## ZrN [No. 225], Ru impurity, rich limits from the elemental reference phases or the onset of spontaneous vacancy formation, neglecting secondary compound phases
PBEsol on r2SCAN geometries results
remark: the same calculation in r2SCAN missed its lab check
activation energy for N-vacancy-mediated diffusion at equilibrium under Zr-rich conditions, referenced to the most stable site: 3.05 eV
Q (V_N mechanism, equilibrium, N-rich, from the most stable site): 11.11 eV

## TiN [Fm-3m], dissolved Zn, rich limits set by the pure elements or spontaneous vacancies, ignoring other compounds
PBEsol on r2SCAN geometries results
remark: the same calculation in r2SCAN missed its lab check
activation energy for N-vacancy-mediated diffusion at equilibrium under Ti-rich conditions, referenced to the most stable site: 3.87 eV
Q (V_N mechanism, equilibrium, N-rich, from the most stable site): 11.49 eV